Simulation summary

Calculations on the Co4 Mn1 Ni4 (100) surface (space group #139) (7.4 Å thin film) with DFT-r2SCAN yield a surface formation energy of 2.51 J/m².